Simulation summary

hybrid DFT (HSE06) run on m-ZrO₂, defect pair of a Cl-on-O substitution and a Ga-on-Zr substitution, charge -1, spin 1/2, on the O site with 3 Zr at a mean 2.09 Å, about C1 symmetry, nucleus: Zr with 7 O at 2.07 to 2.27 Å, 3.18 Å from the atom with the most spin (remark: hardly checked against measurements for such a metal; this charge is never the stable one; much of the isotropic part may be the PAW potential's error; the isotropic part is numerically unsure by about 3 MHz; the orbital term is left out, and may be large; the isotropic part lacks core polarization) finished: zirconium-91 principal hyperfine coupling (smallest in magnitude) = 17.2 MHz, ⁹¹Zr principal hyperfine coupling constant of intermediate magnitude = 34.8 MHz, ⁹¹Zr principal hyperfine coupling constant of largest magnitude = 41.0 MHz
DD-RSH-CAM run on monoclinic BiSbTe₃ (space group P2/m, #10), C-on-Sb substitution, alloy with an ordered atomic arrangement (remark: an unsure finite-size correction; a charge may not be stable; this method missed its lab check on levels) finished: ZPL for capture of a valence-band hole (initial charge state -1) = 0.31 eV
r²SCAN on r²SCAN+rVV10 geometries run on aminated (001) surface of monoclinic HfO₂ with 3.8 bridging NH₂ and 3.8 bridging OH groups per nm², surface Hf atom (bonded to 5 O and N, and to N of the adsorbate; 1.2 Å below the adsorbate-free surface's top heavy atom) beside intact adsorbed pyridine, surface coverage 0.95 nm⁻² (remark: the surface is metastable, as it has a lower form) finished: ground-state partial charge on Hf from Bader analysis = 2.60 e, Q_Bader of Hf (final state, incl. core-hole charge) = 2.73 e
r²SCAN + T-matrix and Boltzmann transport run on cubic AlSb, C-on-Al substitution, defects of charge -1 at 1 × 10²⁰ cm⁻³, no scattering by free electrons or holes (remark: this method missed its lab check on dopants that give free carriers; the defect's scattering is probably a little low) finished: mode-averaged phonon-defect scattering rate at ν = 0.5 THz = 0.090 ns⁻¹, mode-averaged phonon-defect scattering rate at ν = 1 THz = 1.8 ns⁻¹, mode-averaged phonon-defect scattering rate at ν = 1.5 THz = 16 ns⁻¹, mode-averaged phonon-defect scattering rate at ν = 2 THz = 27 ns⁻¹, mode-averaged phonon-defect scattering rate at ν = 3 THz = 17 ns⁻¹
RPBE//rev-vdW-DF2 run on Ti(C6H6)2 adsorbed on Si/Ti-terminated C54-TiSi2(131) (axes a < b < c) (remark: the same calculation in rev-vdW-DF2 missed its lab check) finished: adsorbate binding energy (negative = attractive) = -0.20 eV, formation energy with Ti(s), CH₄(g) and H₂(g) as reference states = 14.24 eV
r²SCAN+rVV10 run on ferroelectric Pca2_1 Hf₀.₅Zr₀.₅O₂(001) film sandwiched between O-terminated RuO₂(100) electrodes under short-circuit conditions, 8 cation planes thick, ordered alloy, rutile RuO2 strained to fit the film, abrupt single-domain model, polarization counted from cubic fluorite, with 1/2 O removed and 1/2 F added for each outermost cation at its top interface, polarized toward the top interface (remark: not checked against measurements; an electrode reconstructed; sensitive to spin in the reference capacitor; the reference film became distorted at an interface) finished: ΔΦBn (top interface, vs. stoichiometric interface) = 0.06 eV
ωB97X-D3(BJ) run on exit-channel complex of the gas-phase BBr₃ + AlI₃ → BBr₂I + AlBrI₂ ligand exchange, singlet spin state finished: entropy difference ΔS vs. free reactants (298 K, 1 bar) = -155.2 J/(mol K), total Hirshfeld charge of the reactant 1 fragment = -0.08 e
hybrid DFT (HSE06) run on cubic CaF₂ (space group Fm-3m, #225), F interstitial, spin-polarized, total moment 1 μB at charge state 0 and 0 μB at charge state -1 (remark: such barriers missed their lab check, and real ones can be far lower) finished: ΔEb for electron capture, q = 0 (classical, from potential energy curves along the configuration coordinate) = 1.57 eV
ωB97M-V/C-PCM//B3LYP-D4 run on Si–Ge bond oxidation in SiH(GeH₃)₂-GeH₃ (SiGe cluster model) by aqueous H₂SO₅, one-step oxidation mechanism, with 3 additional explicit waters, etchant as a preformed complex at 1 M (remark: this method missed its lab check) finished: Gibbs free energy of the reactant complex relative to the separated reactants at 25 °C = 38.2 kJ/mol, Gibbs energy of the transition state relative to the separated reactants (Si-O forms, Ge-O forms, Si-Ge breaks, O-O breaks and 2 H transfers, 25 °C) = 163.6 kJ/mol, Gibbs free energy of the product complex relative to the separated reactants at 25 °C = -378.0 kJ/mol
rev-vdW-DF2 run on a layer of atomic N on the Co/Si-terminated CoSi(100) surface, 5.1 N atoms/nm² (remark: this method missed its lab check on pure metals; the clean slab may be magnetic; metastable, as a structure with two adatoms bonded lies lower) finished: integral adsorption energy per N atom relative to gaseous NH₃ − 3/2 H₂, negative if exothermic = 0.94 eV
binary-encounter-Bethe (BEB) theory on Hartree-Fock orbitals with an ωB97M-V threshold run on gaseous TaF(OH), name: fluoro(hydroxo)tantalum (remark: not checked against measurements; a ground state's spin is unsure) finished: ⟨σ_ion v⟩ for Maxwellian electrons at kT_e = 2 eV = 7.2e-16 m³/s, ⟨σ_ion v⟩ for Maxwellian electrons at kT_e = 3 eV = 3.7e-15 m³/s, ⟨σ_ion v⟩ for Maxwellian electrons at kT_e = 5 eV = 1.7e-14 m³/s
hybrid DFT (HSE06) run on zircon-type HfSiO₄, Ni interstitial (remark: a lower state may be missing; less sure for a partly filled d or f shell; the host's gap may be too narrow; this method missed its lab check) finished: (+2/+1) thermodynamic transition level above the valence band edge = 3.41 eV, (+2/+1) thermodynamic transition level below the conduction band edge = 3.83 eV, (+1/0) thermodynamic transition level above the valence band edge = 5.12 eV, (+1/0) thermodynamic transition level below the conduction band edge = 2.13 eV, (0/-2) thermodynamic transition level above the valence band edge = 6.06 eV, (0/-2) thermodynamic transition level below the conduction band edge = 1.18 eV
PBE0-D4//rev-vdW-DF2 run on solid Mg(C6H8B)2 (C6H8B has SMILES CB1C=C[CH-]C=C1), crystal of discrete molecules packed in P21/c, 2 f.u. in the primitive cell (remark: the same calculation in rev-vdW-DF2 missed its lab check on differences between like compounds) finished: ΔE_sub (static, no vibrations) = 83.9 kJ/mol, subl. enthalpy (298 K) = 78.1 kJ/mol, change in D4 dispersion energy on sublimation (static, gas minus crystal) = 85.7 kJ/mol
r²SCAN+rVV10 run on otherwise H-saturated Si(110) surface, band of the antisymmetric C-H stretch of CH3 bonded to Ga (4 modes per cell) at the reacting site after the step Ga(CH3)3(g) → Ga(CH3)2* + CH3* (at two bonded surface atoms (bare Si and bare Si)), 1.3 nm² per periodic cell (remark: not checked against measurements; the product may have lower forms) finished: surface-normal component of the infrared intensity per cell = 9.8 km/mol
DFT-PBEsol run on cubic Al (space group Fm-3m, #225), kink in the A step (close-packed, with a square microfacet) on the (111) surface, modeled as a stepped and kinked (659) surface, not reconstructed, inter-kink distance = 9.9 Å, terrace width = 9.4 Å (remark: the same calculation in r2SCAN+rVV10 missed its lab check; not converged with the slab's thickness or the k-mesh) finished: kink energy = 73 meV, average thermal kink spacing estimated at 25 °C for non-interacting kinks = 2.7 nm, average thermal kink spacing estimated at 200 °C for non-interacting kinks = 1.1 nm, average thermal kink spacing estimated at 400 °C for non-interacting kinks = 0.78 nm
r²SCAN-D4//ωB97X-D3(BJ) run on gas-phase dissociation Hf(CF3)(NMe2)3 → Hf(NMe2)3 + CF3 (remark: not checked against measurements) finished: bond dissociation energy at 0 K = 3.53 eV
LC-ωPBE-D3(BJ)/SMD//B3LYP-D4 run on HF₂⁻-induced rupture of the Ge–Ge bond in the model germanium cluster GeH(GeH₃)₂-GeH₃ in water with NH₄⁺ present, reactants plus 3 explicit H2O, preformed etchant complex conc. 1 M, direct non-adduct route (remark: this method missed its lab check; rough, as its top isn't a saddle; ωB97M-V's barriers for Ge and SiGe are far above those from measured etch rates) finished: Gibbs free energy barrier at 25 °C (largest rise from the reactants or any preceding minimum) = 174.5 kJ/mol, log10 of the Eyring rate constant per bond (s⁻¹) at 25 °C and 1 M preassociated etchant = -17.8
rev-vdW-DF2 run on IrO(CH2CHCHCH2) adsorbed on Ir(100) (remark: this method missed its lab check; some starts fell apart, so it may be short-lived) finished: ΔE_form (ref. Ir(s), CH₄(g), H₂O(g), H₂(g)) = 3.07 eV
LAK on r²SCAN geometries run on amorphous In-Zn oxide (In:Zn = 1:1), O atom (bonded to 4 In; 2.93 Å from the defect) at interstitial H (charge -1; as H on metal; nearest metals In at 1.8 Å, In at 2.7 Å, Zn at 2.9 Å, In at 2.9 Å and Zn at 3.5 Å) (remark: such values missed their lab check; a learned potential made the glass; the structure isn't a minimum in HSE06; usually not the lowest form at this charge) finished: ¹⁷O quadrupole coupling constant (C_Q) = 1.57 MHz
ωB97M-V/SMD//B3LYP-D4 run on acid hydrolysis of the Si–N bond in the silicon nitride cluster model Si(NHSiH₃)(NH₂)₂-NH₂ by H₃O⁺ in aqueous solution, 3 extra explicit H2O, [etchant] = 1 M, associative pathway (remark: this method missed its lab check; ωB97M-V's Si-N barriers are far below those from measured etch rates) finished: Gibbs energy of activation at 25 °C taken as the largest increase from the reactants or any preceding minimum on or off the reaction path = 26.1 kJ/mol
ωB97M-V/SMD//B3LYP-D4 run on the aqueous cleavage of the Si-C bond of Si(OH)2F-CH2SiH3 (a cluster model of SiC or SiCO) by NH2O⁻, 3 further explicit waters, etchant at 1 mol/L, associative path (remark: this method missed its lab check; the change with temperature is unreliable; B3LYP-D4 and ωB97M-V disagree, so the saddle may be misplaced) finished: Gibbs free energy barrier at 80 °C (largest rise from the reactants or any preceding minimum) = 139.6 kJ/mol, decadic logarithm of the Eyring–Polanyi rate per bond in s⁻¹ at 80 °C with etchant at 1 mol dm⁻³ = -7.8
DD-r²SCAN run on zinc blende ZnS, Cr-on-Zn substitution, spin-polarized, total moment 4 μB at charge state 0 and 5 μB at charge state -1 finished: (0/-1) thermodynamic transition level above the valence band edge = 2.92 eV, (0/-1) thermodynamic transition level below the conduction band edge = 1.02 eV [measured: ZnS (phase not stated): defect level above the valence band 2.78 eV (for Cr, single acceptor (0/-), optical value), defect level above the valence band 2.48 eV (for Cr, acceptor (-/0), substitutional on cation site)]
harmonic transition-state theory on RPBE//rev-vdW-DF2 run on the reaction Rh(Me-amd)(CO)2* → Rh(CH3NC(CH3)NCH2)(CO)2* + H* on Rh(111) precovered with 10.2 O per nm², 1.57 nm² cell, Me-amd: N,N'-dimethylacetamidinate (remark: any barrier to entering the layer is left out; may be too fast, as any rise to the separated fragments isn't counted) finished: log10(sr) at 300 °C, with sr the reactive sticking coefficient without blocking by the layer = -18.3
DFT (r2SCAN) run on wurtzite GaN, defect pair of a Cd-on-Ga substitution and the F interstitial, charge -1, C1 but nearly Cs symmetry, local vibrational mode: the 2nd highest of 8, mostly of atoms other than the defect's F finished: harmonic wavenumber = 790 cm-1, harmonic vibrational frequency with one ¹⁴N atom 2.33 Å from the defect's F replaced by ¹⁵N = 771 cm-1